r2SCAN run on La5Pd6In11 (space group Cmmm) finished: La 5d orbital occupancy per atom = 2.1, centre of gravity of the occupied La 5d states with respect to the Fermi energy = -2.43 eV, La 4f orbital occupancy per atom = 0.2, centre of gravity of the occupied La 4f states with respect to the Fermi energy = -1.78 eV, Pd 4d orbital occupancy per atom = 9.3, centre of gravity of the occupied Pd 4d states with respect to the Fermi energy = -3.36 eV
r2SCAN run on Ga3AuNi4 (space group P4/mmm) finished: bulk modulus = 178 GPa
r2SCAN+rVV10 shifted to the HSE06 gap run on ScY2Cs3Se6 (space group C2/m) finished: index of refraction at 589 nm for light polarized perpendicular to the ab-plane = 2.40, index of refraction for b-polarized light (589 nm) = 2.51, a-axis refractive index at 589 nm = 2.51
r2SCAN run on CaCu10Ag (space group Pmmm) finished: imaginary dielectric function ε2 (interband only) at 3 eV = 8.5, imaginary dielectric function ε2 (interband only) at 5 eV = 3.8
r2SCAN+rVV10 shifted to the HSE06 gap run on NaBrF6 (space group C2/m) finished: long-wavelength refractive index = 1.73, electronic dielectric constant = 3.01, refractive index at 589 nm = 1.78, long-wavelength refractive-index anisotropy = 0.049, double refraction for 589 nm light = 0.054, Abbe number (νd) = 21
r2SCAN+U run on PuBiBaO6 (space group P-31c) finished: formation energy = -2.3 eV/atom
r2SCAN run on AuPt2Fe (space group R-3m) (remark: metallic, and in good metals electrons carry most of the heat) finished: bulk-to-shear modulus ratio = 3.88, longitudinal wave speed cL = 3.90 km s⁻¹, vt = 1.71 km s⁻¹, Debye sound velocity vD = 1.93 km s⁻¹, Debye temperature θD = 232 K, lower limit of lattice thermal conductivity = 0.66 W m-1 K-1
r2SCAN run on GaPdTb (space group Pnma) finished: elastic modulus c44 = 43.0 GPa, elastic modulus c55 = 10.7 GPa, elastic modulus c66 = 20.0 GPa
r2SCAN run on AgMg2Ba (space group Cmcm) finished: formation energy = -0.2 eV/atom
r2SCAN run on TaScP (space group Pnma) finished: ρλ product along the least favorable axis = 46.2 ×10⁻¹⁶ Ω m²
r2SCAN run on AuPdCa2As2 (space group P-6m2) finished: elastic modulus c11 = 159 GPa, elastic modulus c12 = 95.7 GPa, elastic modulus c13 = 30.3 GPa, elastic modulus c33 = 83.8 GPa, elastic modulus c44 = 24.2 GPa
r2SCAN+rVV10 run on Np2RbCs3Te6 (space group C2/m) finished: mean Cs Bader volume = 42.0 Å^3, mean Rb Bader volume = 29.0 Å^3, mean Np Bader volume = 23.1 Å^3, mean Te Bader volume = 51.8 Å^3